Calculated properties

[DFT-HSE06] monoclinic NiPt3Fe4 (C2/m, no. 12) (remark: doubtful: it includes the strain energy of another functional's geometry): formation energy from the elements = -0.43 eV per atom
[DFT-PBEsol] Hf3TiC2S2 (P-3m1), P-3m1 order with 5% unlike pairs: formation energy from the elements = -1.42 eV per atom
[DFT-PBEsol] tetragonal Ni5TiSc4 (P4/mmm, no. 123): formation energy from the elements = -0.47 eV per atom
[r2SCAN+SOC] trigonal Sc6C (P-31m, no. 162): formation energy from the elements = -0.20 eV per atom
[BLYP] Ti5Nb (Amm2) (remark: doubtful: it includes the strain energy of another functional's geometry): formation energy from the elements = 0.04 eV per atom
[DFT-HSE06] rhombohedral Ga2MgO4 (R3m, no. 160) (remark: doubtful: it includes the strain energy of another functional's geometry): formation energy from the elements = -2.26 eV per atom
[r2SCAN+D3(BJ)] C6H8As2O4S (P21/m): formation energy from the elements = -0.26 eV per atom
[DFT-r2SCAN] rhombohedral Sn2Pb3S3Te2 (R3m, no. 160) (remark: doubtful: it includes the strain energy of another functional's geometry): formation energy from the elements = -0.47 eV per atom
[r2SCAN+rVV10] PtSn4S10 (P-3m1) (remark: doubtful: it includes the strain energy of another functional's geometry): formation energy from the elements = -0.56 eV per atom
[PET-OMAD-S (machine-learned potential)] tetragonal AuPt5 (P4/mmm, no. 123): formation energy from the elements = 0.03 eV per atom
[DFT-HSE06] Sc2BiSb (P3m1), P3m1 order with 12% unlike pairs (remark: doubtful: it includes the strain energy of another functional's geometry): formation energy from the elements = -1.00 eV per atom
[DFT-r2SCAN] tetragonal Ga2AuAgSm (P4/nmm, no. 129): formation energy from the elements = -0.50 eV per atom
[DFT (LDA)] TiReSTe3 (P3m1): formation energy from the elements = -0.35 eV per atom
[DFT-PBEsol] monoclinic ordered Rh5Si0.5Ge2.5 (Pm, no. 6): formation energy from the elements = -0.55 eV per atom
[DFT-r2SCAN] tetragonal NiCaSb2 (P4/nmm, no. 129): formation energy from the elements = -0.61 eV per atom
[optB88-vdW] rhombohedral Sn6AgCu (R-3, no. 148) (remark: doubtful: it includes the strain energy of another functional's geometry): formation energy from the elements = 0.07 eV per atom
[PET-OMat-S (machine-learned potential)] PbSnHg2Se4 (R3m): formation energy from the elements = -0.27 eV per atom
[DFT-PBEsol] PbSnZn2Te4 (C2/m): formation energy from the elements = -0.22 eV per atom
[rVV10] monoclinic C5H4N2Se2 (P21/m, no. 11): formation energy from the elements = 0.08 eV per atom
[r2SCAN+SOC] trigonal Bi2Pb2NaRb (P3m1, no. 156): formation energy from the elements = -0.32 eV per atom
[DFT-r2SCAN] tetragonal SnZrLaKO6 (P-421m, no. 113): formation energy from the elements = -2.96 eV per atom
[DFT-r2SCAN] orthorhombic Ti2Ba2O5 (Pmmm, no. 47): formation energy from the elements = -3.19 eV per atom
[TM] RbKSc2S4 (P-6m2): formation energy from the elements = -1.88 eV per atom
[DFT-PBEsol] tetragonal AlNi5As (P4/mmm, no. 123): formation energy from the elements = -0.40 eV per atom